{"compound": "monoclinic Sc6SiGe2Se3", "space_group": "C2/m", "method": "LAK", "remark": "doubtful: it includes the strain energy of another functional's geometry", "energy of mixing from Sc2GeSe and Sc2SiSe in the R-3m structure [meV/atom]": -0.424}